DFT results

compound, space group, theory, bulk elastic modulus [GPa], lab value
Ba1 La2 O4, Fd-3m, r2SCAN meta-GGA, 93, -
Ir8Zn4GaSi3, P1, r2SCAN meta-GGA, 251, -
Cd2 S1 Se1, I4_1/amd, r2SCAN+rVV10, 79, -
Hf2Ru4SnGe, P4/mmm, r2SCAN meta-GGA, 224, -
Ni1 Pb1 Pt2 Sb2, P6_3/mmc, r2SCAN meta-GGA, 123, -
CuPdO2, Pmna, r2SCAN meta-GGA, 174, -
Cd21 Li2 Pb1 Se24, R3, r2SCAN+rVV10, 48, -
TiTaV2O9I, P4/n, r2SCAN+rVV10, 42, -
Ca7Pt3, P63mc, r2SCAN meta-GGA, 37, -
Ba3 Lu2 O6, I4/mmm, r2SCAN meta-GGA, 97, -
C4 Nb1 Ta1 Ti2, I-4m2, DFT (PBEsol), 302, -
zavaritskite (bismuth oxyfluoride), -, r2SCAN meta-GGA, 101, -
spinel manganese ferrite, -, r2SCAN+U, 172, bulk modulus = 185 GPa (spinel)
Al8 Mo63 Rh9, P4/mmm, r2SCAN meta-GGA, 256, -
Au2 Pt1, P-3m1, r2SCAN+rVV10, 205, -
Zr5OsTe3, C2/m, r2SCAN meta-GGA, 73, -